Simulation summary

r2SCAN+rVV10 gives Nb(110) + 1.1 O/nm² (adsorbed on the bare surface) (surface unit cell of 0.92 nm²) a mean Bader charge (added O bonded to 3 Nb) of -1.24 e and a mean O-Nb bond length (added O bonded to 3 Nb) of 2.051 Å.

r2SCAN molecular dynamics predicts that one impact of a neutral 15 eV Ar atom on p(2×2)-reconstructed Si(100) (initially bare, buckled dimers) after an uptake of 13.5 F atoms nm⁻² (0° off-normal, 0 K slab, initial line of flight 0.72 Å from F (1.0 Å above z = 0) and 1.81 Å from Si (0.2 Å below), depth z positive into the slab from the outermost host atom) (remark: one trajectory, not a mean) has a distance from the projectile to its nearest atom (at 80.7 fs) of 2.43 Å, a distance from the projectile to its nearest atom (at 113.7 fs) of 2.68 Å, a distance from the projectile to its nearest atom (at 146.6 fs) of 3.00 Å, a distance from the projectile to its nearest atom (at 206.5 fs) of 3.17 Å and a distance from the projectile to its nearest atom (at 236.5 fs) of 3.43 Å.